Simulation summary

Crystal, Space group, System, Method, Remark, Result
six-coordinate site of α-AlF3(01-12), -, "reaction Al* + 3 F* + N2H4(g) → Al vacancy + AlF3(N2H4)(g) at a top Al atom (originally bonded to 6 F), 1.92 nm² slab cell", RPBE//r²SCAN+rVV10, not checked against measurements, "overall reaction energy, normalized per atom removed 1.86 eV"
"initially bare Ir(100), after adsorbing 6.8 Br per nm²", -, "reaction 1/2 Br2(g) → Br(surface), 1.18 nm² cell", RPBE//r²SCAN+rVV10, r2SCAN+rVV10 missed its lab check, "cumulative average reaction energy up to this coverage, starting from zero -1.39 eV; interval-averaged reaction energy (coverage from 3.4/nm² to the current coverage) -1.29 eV"
monoclinic hafnium oxide, -, "La replacing Hf paired with C replacing O, C1-symmetric defect at the 4-fold O site, q = -1", r2SCAN, -, length of the defect's C-O bond 1.572 Å; total spin moment m_spin 0 μ_B
reaction SiH4* + F* → SiH3* + HF* on Si-terminated IrSi(011) (axes b < a < c) precovered with 5.1 F per nm², -, slab cell with a surface area of 1.57 nm², RPBE//rev-vdW-DF2, "the barrier may be too high, as the path starts above the reactants' lowest state; DFT didn't follow the whole path", reverse barrier referenced to the products adsorbed separately 2.39 eV
diamond (Fd-3m) with In_C defects at a concentration of 5.5×10²¹ cm⁻³ (site fraction 3.12%), -, "neutral dopants on a regular lattice, r2SCAN cell of the dopant-free crystal, SOC off", TASK on r²SCAN geometries, not checked against measurements; its carriers are neither clearly free nor bound, doping-induced shift of the lowest level of the split conduction band edge 0.207 eV; spectral weight of the lowest level of the split conduction band edge 73 %; change in energy on doping of the second-lowest level arising from the conduction band edge splitting 1.192 eV; spectral weight of the second-lowest level of the split conduction band edge 10 %
clean TiN(100) surface, -, "ordered monolayer of the thiol C6HF5S (R-SH → RS* + ½ H2, R = pentafluorophenyl), 2.8 molecules/nm², 1 per cell", optB88-vdW on rev-vdW-DF2 geometries, this kind of calculation missed its lab check; such changes were mostly too negative; noisy by about 0.05 eV, change in work function after coating (Δφ) 1.91 eV
reaction of the OH⁻ anion with In(OH)2(H2O)–PH2 (model compound for InP) that cleaves the In–P linkage in water, -, "with 1 more explicit water and 1 M etchant, by hydrolysis", r²SCAN-D4/SMD//B3LYP-D4, "this method missed its lab check; includes the metal's uptake of water; the metal may hold too few waters; with so few waters the separated reactants lie too high, so the etchant seems too reactive", "complexation free energy at 25 °C (reactant complex minus separated reactants) -58.8 kJ/mol; G_rel(TS1), separated-reactant reference, In–P cleavage, 25 °C 45.1 kJ/mol; free energy of the intermediate referenced to the isolated reactants, bond broken with no new group other than water on the metal, T = 25 °C 34.6 kJ/mol; G_rel of the 2nd TS (H transfer, 25 °C, reference: reactants at infinite separation) 29.7 kJ/mol; ΔG of the product complex vs. separated reactants (25 °C) -24.8 kJ/mol"
reaction Co(iPr-amd)2* → Co(iPr-amd)* + iPr-amd* on Si-terminated CoSi2(111) precovered with 6.1 H per nm², -, "1.49 nm² cell, iPr-amd: N,N'-diisopropylacetamidinate", harmonic transition-state theory on r²SCAN+rVV10//rev-vdW-DF2, "the same calculation in rev-vdW-DF2 missed its lab check on clean surfaces' barriers; the barrier may be far too high, as the path may not begin at the reactant's lowest pose; a lower path may have been missed; any barrier to entering the layer is left out; may be too fast, as any rise to the separated fragments isn't counted; may be bound too weakly, as this method favours another spin", decadic logarithm of the reactive sticking coefficient at 300 °C in the absence of blocking by the layer -2.4
Li on Ta's site in amorphous Ta50N32O18, -, mean over sites, RPBE on r²SCAN geometries, not checked against measurements; a learned potential made the glass, substitutional energy with respect to bulk lithium and bulk tantalum -0.41 eV
zirconium trialuminide, I4/mmm, "D0_23, relaxed tension along [001]", PBEsol, the same calculation in r2SCAN missed its lab check; in r2SCAN an instability sets in before the peak, tensile σ_ideal (first true-stress peak) 21.3 GPa
clean Si(100) surface with the p(2×2) buckled-dimer reconstruction, -, "one impact of a neutral 75 eV Ar atom, normally incident, offset 0.1 Å from the centre of the widest interatomic gap at the top, straight-line path 2.00 Å from one Si 1.4 Å below the top and 0.10 Å from a second Si 2.7 Å below the top, Ts = 0 K, depth positive into the host from its highest atom, negative above", r²SCAN molecular dynamics, "the slab is thin for this impact; one trajectory, not a mean", depth of the projectile at t = 0.7 fs -2.17 Å; depth of the projectile at t = 4.1 fs -1.52 Å; depth of the projectile at t = 7.5 fs -0.87 Å; depth of the projectile at t = 10.9 fs -0.22 Å; depth of the projectile at t = 14.4 fs 0.43 Å; depth of the projectile at t = 18 fs 1.07 Å
the reaction Ti(CH3)Cl3* + SiI3* → Ti(CH3)Cl2* + SiClI3* on Si-terminated C49-TiSi2(021) (axes a < c < b), -, -, optB88-vdW//rev-vdW-DF2, "the same calculation in rev-vdW-DF2 missed its lab check; an adsorbed state has a lower form, perhaps behind a barrier; the surface itself rearranges; an adsorbate has partly split; DFT didn't follow the whole path", transition-state energy relative to the separately adsorbed reactants 0.49 eV